{"compound": "V3Si2O8", "space_group": "No. 64", "system": "start: HSE06", "method": "spin-polarised G0W0 from HSE06", "separation between the conduction band edge and the lowest unoccupied d level in G₀W₀ starting from HSE06 [eV]": 0.00}
{"compound": "Al2VO5", "space_group": "No. 63", "system": "start: HSE06", "method": "spin-polarised G0W0 from HSE06", "separation between the conduction band edge and the lowest unoccupied d level in G₀W₀ starting from HSE06 [eV]": 0.00}
{"compound": "Na2Ni3O5", "space_group": "No. 2", "system": "start: HSE06", "method": "spin-polarised G0W0 from HSE06", "separation between the conduction band edge and the lowest unoccupied d level in G₀W₀ starting from HSE06 [eV]": 0.00}
{"compound": "inverse spinel FeGa2O4", "space_group": "No. 74", "system": "start: HSE06", "method": "spin-polarised G0W0 from HSE06", "separation between the conduction band edge and the lowest unoccupied d level in G₀W₀ starting from HSE06 [eV]": 2.92}